formula	symmetry	theory	result	experimental value
MoAl4C3	P-3m1	DFT-r2SCAN	total magnetic moment per atom 0.0 Bohr magnetons per atom	-
W2MoN6	Cmcm	DFT-r2SCAN	total magnetic moment per atom 0.0 Bohr magnetons per atom	-
BiScIrO6	R3	DFT-HSE06	E_form -1.4 eV per atom	-
Cu2AsF	P21	r2SCAN+rVV10	E_form -0.7 eV per atom	-
FeNiSi	P63/mmc	DFT-r2SCAN	volume per atom 11 A^3/atom	-
Sc4InN5	P4/nmm	DFT-r2SCAN	volume per atom 12 A^3/atom	-
Ba3Sr2Pb2Te4	R-3m	optB86b-vdW	volume per atom 39 A^3/atom	-
aluminum phosphate	C2/m	DFT-r2SCAN	density 2.29 g/cm³; decomposition energy ΔEd (compound minus competing phases) 24 meV/atom; E_coh 5.89 eV per atom	AlPO4 (berlinite, hexagonal, P3121): density 2.618 g/cm³ (X-ray)